Calculated properties

When the sodium gadolinium chloride NaGdCl4 (#2) is calculated with DFT (r2SCAN) (remark: the magnetic order is undecided), the site magnetic moment (max.) is 6.94 Bohr magnetons, the net magnetization is 0.53 T and the energy by which FM order is favored over the best competing order is 0.0 meV per magnetic atom.